At the AM05 level, the point defect Sb_Se in trigonal Mg2Zn2S3Se (No. 156) (at a (0001) biaxial strain of +1.6% (ordered structure's axes), site fraction 1/4) (remark: doubtful: it includes the strain energy of another functional's geometry) shows a substitution energy of 2.57 eV. At the DFT-PBEsol level, the point defect S_C in rhombohedral HfZrCN (No. 160) (1 in every 7 substituted) (remark: doubtful: it includes the strain energy of another functional's geometry) shows a substitution energy of 0.08 eV. At the DFT-PBEsol level, the point defect O_N (site 1 of 6) in monoclinic HfZrN2 (No. 6) (1 in every 12 substituted) shows a substitution energy of -1.07 eV. At the DFT-PBE level, the point defect Al_Zn in monoclinic Hg2ZnTe3 (No. 8) (1 in every 5 substituted) shows a substitution energy of 0.18 eV. At the AM05 level, the point defect Hf_Ti (site 1 of 2) in trigonal TiSi2C3 (No. 156) (1 in every 8 substituted) (remark: doubtful: it includes the strain energy of another functional's geometry) shows a substitution energy of 0.32 eV. At the DFT-PBE level, Mg substituting for Al in InAlP2 (P-4m2) (1 in 8) shows a substitution energy of 0.93 eV. According to optB88-vdW, the point defect P_Si (next to 4 Si) in cubic SnSi7 (No. 215) (1 in every 28 substituted) (remark: doubtful: it includes the strain energy of another functional's geometry) has a substitution energy of 0.47 eV. According to DFT (LDA), the point defect Si_Al (next to 6 Al and 6 Ti) in HfGa2-type TiAl2 (1 in every 16 substituted) has a substitution energy of -0.14 eV.